crystal & space group & system & theory & remark & result \\
\hline
amorphous indium gallium zinc oxide with an atomic ratio of In:Ga:Zn = 2:2:1 & - & Ga atom (bonded to 4 O; 2.58 Å from the defect) at interstitial H (charge -1; as a hydroxyl; nearest metals Ga at 2.6 Å, In at 2.6 Å, Ga at 2.6 Å, In at 2.7 Å and Ga at 3.1 Å) & r2SCAN & such values missed their lab check; a learned potential made the glass; it may ionize in a larger cell; metals trap two of the electrons, and in HSE06 such forms are almost never as stable as charge +1 & ⁷¹Ga quadrupole coupling constant (C_Q) -31.4 MHz; electric field gradient asymmetry parameter 0.45 \\
intermetallic RuAl & Pm-3m, no. 221 & isotropic in-plane tensile strain, (110) orientation, out-of-plane lattice spacing optimized & r2SCAN & run without spin, though a magnetic state lies lower at the highest stress; past the first instability in r2SCAN & in-plane normal stress along [001] at maximum stress (tension positive) 22.3 GPa; in-plane normal stress perpendicular to [001] at maximum stress (tension positive) 26.1 GPa; d$_{min}$(Ru–Al) at peak stress (neighbor pairs of the unstrained lattice) 2.54 Å; d$_{max}$(Ru–Al) at peak stress over pairs that are neighbors at zero strain 2.87 Å; minimum Ru–Ru distance at maximum stress among atoms that are neighbors in the unstrained crystal 3.03 Å; length of the longest original Ru–Ru bond at the stress maximum 3.31 Å \\
clean Cu(111) surface & - & reaction MoO2Cl2 → MoO2Cl* + Cl* at a full inhibitor layer of pyridine (bound by pyridine → C5H4N* + ½ H2; 4.7 per nm²), less one molecule per cell,, supercell area 1.48 nm², p$_{gas}$ = 10 Pa & transition-state theory on r²SCAN+rVV10 & not checked against measurements; the inhibitors move aside, over an unknown barrier; with estimated vibrations & Arrhenius activation energy of the reaction from the adsorbed state at 400 °C 0.36 eV; log₁₀ of the Arrhenius prefactor for the surface reaction starting from the adsorbed state, in s⁻¹, at 400 °C 13.2; log10 of the forward rate constant from the adsorbed state (s⁻¹) at 400 °C 10.6; lg(k$_{rev}$/s⁻¹), T = 400 °C 7.6; log10 of the forward turnover frequency in s⁻¹ at 400 °C, neglecting the reverse reaction 4.2 \\
the gas-phase dissociative electron attachment e⁻ + NbMe4 → NbMe3⁻ + CH3 & - & - & PBE0-D3(BJ)//ωB97X-D3(BJ) & not checked against measurements & minimum energy thermochemically required for the reaction at 0 K 2.11 eV \\